Calculated properties

O$_{6}$SSe$_{2}$Yb$_{6}$ in #162 | HSE06 hybrid DFT | crystal density: 9.271 g/cc | mean NN distance: 2.342 Å | cell parameter a: 6.442 Å | unit-cell parameter c: 6.601 Å | average distance between Se and its 6 nearest neighbours: 2.883 Å | average distance between S and its 6 nearest neighbours: 2.865 Å
Al$_{6}$Co$_{2}$Ni$_{3}$Pt in #10, (100)-oriented surface, 18.3-Å-thick slab | r2SCAN+rVV10 | density of states within about 0.2 eV of the Fermi energy: 0.378 states/eV per atom | spin polarization near the Fermi level: 0.48 % | maximum atom-resolved spin moment: 1.278 μB